DFT results

1. IrAgCu<sub>2</sub> (space group Pmm2): PET-OMat-S (machine-learned potential) (remark: without LO-TO splitting) highest phonon wavenumber at q = 0 (without LO–TO splitting) 223 cm^-1
2. NiFe (space group R-3m), +1.6% biaxial strain in the (0001) plane: PBE strain along the (0001) plane normal -0.861 %
3. KTiHf<sub>2</sub>O<sub>6</sub> (space group Fm-3m): PBE cell volume per atom 14 Å³ per atom
4. Li<sub>2</sub>MnO<sub>2</sub> (space group Immm): HSE06 (remark: not the ground state) largest atomic spin magnetic moment 2.590 μ_B
5. VGeO<sub>4</sub> (space group Cmmm): PBE magnetic moment 0.2 μ_B/atom
6. Sn<sub>5</sub>Ge<sub>4</sub>Pb (space group R3m): PBE heat of formation 0.1 eV/atom
7. chalcopyrite AgAlSe2 (space group I-42d), -1.5% biaxial strain in the (110) plane: PBE strain-induced change in total energy 3.027 meV atom⁻¹, average in-plane normal stress (+ tensile, − compressive) -1.260 GPa
8. Ti<sub>2</sub>CN (space group R-3m), -0.8% uniaxial strain along [0001]: PBEsol average DOS within approximately ±0.2 eV of the Fermi level 0.329 states/eV per atom, strain-induced change in total energy 0.903 meV atom⁻¹, stress along the uniaxial loading direction (positive for tension) -3.634 GPa